Calculated properties

At the vdW-DF-cx level, rhombohedral TiBiRu2O6 (R3) ((11-20) in-plane biaxial strain of +3%, no out-of-plane cell relaxation) shows a magnetic moment of 0.10 μB per atom.